Sc3NiCu2 (P4/mmm) by PBEsol → density of states within about 0.2 eV of the Fermi level 0.734 states/eV per atom, shear modulus (Hill average) 44.75 GPa, Young's modulus (Hill average) 117.6 GPa, elastic constant C11 154.8 GPa, elastic constant C12 82.78 GPa, elastic constant C13 80.14 GPa
Ag1 Al6 Cu1 (P4/mmm) by WC → density of states within about 0.2 eV of the Fermi level 0.345 states/eV per atom
Au4 Ge2 Zn1 (P4/mmm) by HSE03+SOC → density of states within about 0.2 eV of the Fermi level 0.247 states/eV per atom
MgIrGa (I4mm), +2% biaxial strain in the (001) plane by HSE06 → density of states within about 0.2 eV of the Fermi level 0.291 states/eV per atom, mean Fermi velocity 3.405 10⁵ m/s, energy relative to the unstrained cell 9.040 meV/atom, mean in-plane stress, positive in tension 4.540 GPa
ordered Nb0.25Ta0.75 (P4/mmm), using the NbMo3 cell parameters by r2SCAN+rVV10 → density of states within about 0.2 eV of the Fermi level 1.146 states/eV per atom, mean Fermi velocity 6.073 10⁵ m/s
NiSi (Pmmn), +3.38% shear strain between [001] and [010] by PBEsol → density of states within about 0.2 eV of the Fermi level 0.279 states/eV per atom, mean Fermi velocity 5.759 10⁵ m/s, energy relative to the unstrained cell 5.319 meV/atom, shear stress 4.452 GPa
Al1 W1 (Fd-3m) by vdW-DF2 → density of states within about 0.2 eV of the Fermi level 0.315 states/eV per atom, mean Fermi velocity 4.471 10⁵ m/s
NiAlO3 (R-3) by r2SCAN+rVV10 → density of states within about 0.2 eV of the Fermi level 0.409 states/eV per atom, spin polarisation near the Fermi level 100 %, largest spin moment on one atom 1.005 μB
Nb1 Pd2 Ti1 (P4/mmm) by r2SCAN+SOC → density of states within about 0.2 eV of the Fermi level 1.001 states/eV per atom, mean Fermi velocity 4.187 10⁵ m/s
MoAu2Ag (P4/mmm) by LDA → density of states within about 0.2 eV of the Fermi level 0.611 states/eV per atom, mean Fermi velocity 4.945 10⁵ m/s
ThSiSe (I4/mmm), +3% shear strain between [110] and [001] by HSE12s → density of states within about 0.2 eV of the Fermi level 0.082 states/eV per atom, energy relative to the unstrained cell 4.210 meV/atom, shear stress 1.926 GPa
O1 V2 (P-3m1) by PBEsol → density of states within about 0.2 eV of the Fermi level 0.694 states/eV per atom, mean Fermi velocity 2.503 10⁵ m/s, Drude plasma energy (mean over directions) 3.710 eV, Drude plasma energy (in the basal plane) 4.342 eV, Drude plasma energy (along c) 1.897 eV, resistivity times mean free path, ρλ (mean over directions) 12.13 10⁻¹⁶ Ω m²